{"compound": "LiBi3O4Br2", "space_group": "Amm2", "method": "DFT (r2SCAN)", "E_form [eV per atom]": -1.44}
{"compound": "monoclinic KRhVS3", "space_group": "P2_1/m", "method": "DFT (r2SCAN)", "E_form [eV per atom]": -1.06}
{"compound": "AlTa4Te6Se2", "space_group": "Imm2", "method": "r2SCAN+rVV10", "E_form [eV per atom]": -0.58}
{"compound": "monoclinic Zr4Ti2Ga3C3", "space_group": "C2/c", "method": "DFT (r2SCAN)", "E_form [eV per atom]": -0.83}
{"compound": "monoclinic MnSnSe4", "space_group": "P2/m", "method": "r2SCAN+rVV10", "E_form [eV per atom]": -0.52}
{"compound": "cubic HfTcRuSb", "space_group": "F-43m", "method": "DFT (r2SCAN)", "E_form [eV per atom]": -0.53}
{"compound": "AgInBr4", "space_group": "P-42c", "method": "r2SCAN+rVV10", "E_form [eV per atom]": -0.76}
{"compound": "Zr3PdZn8", "space_group": "R3m", "method": "DFT (r2SCAN)", "E_form [eV per atom]": -0.37}
{"compound": "SrCu2Ga5", "space_group": "Immm", "method": "DFT (r2SCAN)", "E_form [eV per atom]": -0.30}
{"compound": "triclinic NaPuSn2Cl8", "space_group": "P-1", "method": "r2SCAN+U", "E_form [eV per atom]": -1.70}
{"compound": "rhombohedral Y8As3PTe3", "space_group": "R-3m", "method": "r2SCAN+rVV10", "E_form [eV per atom]": -1.62}
{"compound": "tetragonal Y3MgRh2", "space_group": "P4/mmm", "method": "DFT (r2SCAN)", "E_form [eV per atom]": -0.62}
{"compound": "orthorhombic K2Cu2VTe4", "space_group": "C222", "method": "r2SCAN+rVV10", "E_form [eV per atom]": -0.64}
{"compound": "rhombohedral Ba2Pt6GeB", "space_group": "R-3m", "method": "DFT (r2SCAN)", "E_form [eV per atom]": -0.72}
{"compound": "tetragonal Pd4CuAu4", "space_group": "I4/mmm", "method": "DFT (r2SCAN)", "E_form [eV per atom]": -0.10}
{"compound": "triclinic SrAl2B28", "space_group": "P1", "method": "DFT (r2SCAN)", "E_form [eV per atom]": -0.14}
{"compound": "Y3Co", "space_group": "Pnma", "method": "DFT (r2SCAN)", "E_form [eV per atom]": -0.03}
{"compound": "AgGe4Te5", "space_group": "I4/mmm", "method": "r2SCAN+rVV10", "E_form [eV per atom]": -0.03}
{"compound": "orthorhombic Pd2ZnIn2", "space_group": "Immm", "method": "DFT (r2SCAN)", "E_form [eV per atom]": -0.46}
{"compound": "monoclinic RbCdBr2F", "space_group": "P2_1/m", "method": "r2SCAN+rVV10", "E_form [eV per atom]": -1.85}
{"compound": "TiCoPdSn", "space_group": "F-43m", "method": "DFT (r2SCAN)", "E_form [eV per atom]": -0.41}
{"compound": "W5Mo", "space_group": "C2/m", "method": "DFT (r2SCAN)", "E_form [eV per atom]": 0.01}
{"compound": "BaMg2Cl6", "space_group": "P-31m", "method": "r2SCAN+rVV10", "E_form [eV per atom]": -2.46}
{"compound": "La4Zn3Si", "space_group": "P4/mmm", "method": "DFT (r2SCAN)", "E_form [eV per atom]": -0.39}